Mo2 O6 Ta1 (P4₂/mnm)
functional: r2SCAN
E_f: -2.39 eV per atom

ZrFe3Ge2 (P63/mmc)
functional: r2SCAN, with independent particles
extinction coefficient κ of the film at a wavelength of 365 nm: 2.21
thin-film refractive index (n) at λ = 365 nm: 2.44